Simulation summary

SevenNet-l3i5 (machine-learned potential) gives neutral hydrogen in an interstitial position (H_{i}) in barium bismuth sulfide Ba2Bi2S5 (C2/m, #12) (36 atoms per supercell, pure elements as reference) a defect formation enthalpy ΔHf of 0.23 eV.

HSE06 hybrid DFT gives a neutral vacant carbon site (Va_{C}) in Hf2Ti3C2N3 (R-3m, #166) (40 atoms per supercell, pure elements as reference) (remark: doubtful: it includes the strain energy of another functional's geometry) a defect formation enthalpy ΔHf of 1.53 eV.

MACE-MPA-0 (machine-learned potential) predicts that neutral hydrogen in an interstitial position (H_{i}) in niobium tungsten molybdenum carbide NbWMo2C2 (P2_1, #4) (24 atoms per supercell, pure elements as reference) has a defect formation enthalpy ΔHf of -0.16 eV.

r2SCAN meta-GGA predicts that neutral carbon in an interstitial position (C_{i}) in ordered Hf0.25Zr0.75P (Pm-3m, #221) (32 atoms per supercell, pure elements as reference) (remark: doubtful) has a defect formation enthalpy ΔHf of 3.25 eV.

GGA-PBEsol gives a neutral vacant gallium site (Va_{Ga}) (site 2 of 5) in Ga5InPAs5 (Pm, #6) (24 atoms per supercell, pure elements as reference) (remark: doubtful) a defect formation enthalpy ΔHf of 3.09 eV.

r2SCAN meta-GGA predicts that a neutral Ag interstitial in Ca4MgAg (P4/mmm) (24-atom cell, from the pure elements) has a defect formation enthalpy ΔHf of 0.14 eV.

r2SCAN+SOC predicts that a neutral vacant arsenic site (Va_{As}) (4-fold site) in lanthanum copper cadmium arsenide LaCuCdAs2 (P3m1, #156) (45 atoms per supercell, pure elements as reference) (remark: doubtful: it includes the strain energy of another functional's geometry) has a defect formation enthalpy ΔHf of 2.76 eV.

DFT-LDA predicts that a neutral As vacancy (site 4 of 8) in GaAl3As4 (P3m1) (64-atom cell, from the pure elements) (remark: doubtful: it includes the strain energy of another functional's geometry) has a defect formation enthalpy ΔHf of 3.79 eV.

TM gives a neutral C interstitial in Ti3Ta2Ge3 (P63/mcm) (32-atom cell, from the pure elements) (remark: doubtful: it includes the strain energy of another functional's geometry) a defect formation enthalpy ΔHf of -2.30 eV.

rVV10 predicts that a neutral vacant lanthanum site (Va_{La}) in LaHCl2 (P6_3/mmc, #194) (32 atoms per supercell, pure elements as reference) has a defect formation enthalpy ΔHf of 8.39 eV.

PET-MAD-S 1.6 (machine-learned potential) predicts that a neutral vacant aluminum site (Va_{Al}) (site 3 of 4) in Mo2CuAl9 intermetallic (P312, #149) (36 atoms per supercell, pure elements as reference) has a defect formation enthalpy ΔHf of 1.78 eV.

PET-OMat-S (machine-learned potential) predicts that a neutral Fe-on-Zr antisite in Zr3FeAl3Si2 (P31m) (27-atom cell, from the pure elements) has a defect formation enthalpy ΔHf of 2.53 eV.

r2SCAN+D3(BJ)-ATM predicts that a neutral vacant aluminum site (Va_{Al}) in AlGaNAs (P222_1, #17) (32 atoms per supercell, pure elements as reference) has a defect formation enthalpy ΔHf of 2.64 eV.

HSE06 hybrid DFT gives a neutral vacant zinc site (Va_{Zn}) in Sr2ZnGa2 intermetallic (C2/m, #12) (30 atoms per supercell, pure elements as reference) (remark: doubtful: it includes the strain energy of another functional's geometry) a defect formation enthalpy ΔHf of 1.04 eV.

r2SCAN+SOC gives neutral antisite tungsten on the tantalum sublattice (W_{Ta}) (site 3 of 3) in Ti5Ta5W2 intermetallic (C2/m, #12) (36 atoms per supercell, pure elements as reference) (remark: doubtful: it includes the strain energy of another functional's geometry) a defect formation enthalpy ΔHf of -0.21 eV.

SevenNet-l3i5 (machine-learned potential) gives neutral antisite selenium on the tellurium sublattice (Se_{Te}) (site 4 of 4) in WTaSe2Te2 (P3m1, #156) (36 atoms per supercell, pure elements as reference) (remark: doubtful: it includes the strain energy of another functional's geometry) a defect formation enthalpy ΔHf of -0.63 eV.

r2SCAN meta-GGA predicts that a neutral As-on-In antisite (site 7 of 7) in In7GaAsSb7 (Cm) (48-atom cell, from the pure elements) has a defect formation enthalpy ΔHf of 1.56 eV.

MACE-MPA-0 (machine-learned potential) gives neutral oxygen in an interstitial position (O_{i}) in ordered Hf2.5Zr1.5N (C2/c, #15) (40 atoms per supercell, pure elements as reference) a defect formation enthalpy ΔHf of -5.10 eV.

HSE06 hybrid DFT gives a neutral vacant iridium site (Va_{Ir}) (site 2 of 2) in Y5Ir2Pb intermetallic (Fmmm, #69) (32 atoms per supercell, pure elements as reference) (remark: doubtful: it includes the strain energy of another functional's geometry) a defect formation enthalpy ΔHf of 2.38 eV.

GGA-PBEsol gives neutral antisite tin on the selenium sublattice (Sn_{Se}) (site 1 of 3) in cadmium tin selenide Cd4SnSe5 (C2/m, #12) (30 atoms per supercell, pure elements as reference) a defect formation enthalpy ΔHf of 1.65 eV.

HSE06 hybrid DFT predicts that a neutral vacant germanium site (Va_{Ge}) in Ti5Ge2Sb (I4/mcm, #140) (32 atoms per supercell, pure elements as reference) (remark: doubtful: it includes the strain energy of another functional's geometry) has a defect formation enthalpy ΔHf of 3.49 eV.

PET-OMat-S (machine-learned potential) predicts that a neutral Ag vacancy (site 4 of 5) in NiAg5Cu6Sn4 (Pm) (32-atom cell, from the pure elements) has a defect formation enthalpy ΔHf of 0.23 eV.

r2SCAN+SOC predicts that a neutral vacant platinum site (Va_{Pt}) (site 2 of 2) in Pt4AgZn5 intermetallic (P4/mmm, #123) (40 atoms per supercell, pure elements as reference) (remark: doubtful: it includes the strain energy of another functional's geometry) has a defect formation enthalpy ΔHf of 1.29 eV.

BEEF-vdW gives neutral oxygen in an interstitial position (O_{i}) in Ca2Ag3Ga4Al intermetallic (P-4m2, #115) (30 atoms per supercell, pure elements as reference) (remark: doubtful: it includes the strain energy of another functional's geometry) a defect formation enthalpy ΔHf of -3.02 eV.

GGA-PBEsol gives neutral antisite phosphorus on the gallium sublattice (P_{Ga}) in rock-salt GaP (supercell size: 32 atoms, chemical potential limit: Ga-rich) a defect formation enthalpy ΔHf of 0.36 eV.

r2SCAN meta-GGA predicts that a neutral Ge vacancy (site 1 of 3) in La2Pd3RuGe4 (P-4m2) (30-atom cell, from the pure elements) has a defect formation enthalpy ΔHf of 1.13 eV.

WC gives a neutral vacant calcium site (Va_{Ca}) (next to 12 Ca) in Ca3La5 intermetallic (P4/mmm, #123) (supercell size: 32 atoms, chemical potential limit: La-rich) (remark: doubtful: it includes the strain energy of another functional's geometry) a defect formation enthalpy ΔHf of 1.85 eV.

PET-OMAD-S (machine-learned potential) predicts that a neutral vacant palladium site (Va_{Pd}) (site 2 of 4) in Pd9Cu2Bi intermetallic (P4/mmm, #123) (24 atoms per supercell, pure elements as reference) has a defect formation enthalpy ΔHf of 1.44 eV.

MACE-MPA-0 (machine-learned potential) gives a neutral vacant oxygen site (Va_{O}) (site 1 of 6) in ordered SrHf0.75Ti0.25O3 (P-1, #2) (40 atoms per supercell, pure elements as reference) a defect formation enthalpy ΔHf of 6.23 eV.

r2SCAN+SOC gives neutral nitrogen in an interstitial position (N_{i}) in BaAgZn2 intermetallic (R-3m, #166) (32 atoms per supercell, pure elements as reference) a defect formation enthalpy ΔHf of -0.49 eV.

PET-MAD-S 1.6 (machine-learned potential) gives a neutral Zn interstitial in La2Ru2Zn (C2/m) (30-atom cell, from the pure elements) a defect formation enthalpy ΔHf of 0.94 eV.

GGA-PBEsol gives neutral antisite antimony on the iron sublattice (Sb_{Fe}) in FeCa2SbO6 (P2_1/c, #14) (40 atoms per supercell, pure elements as reference) (remark: not the ground state) a defect formation enthalpy ΔHf of 0.43 eV.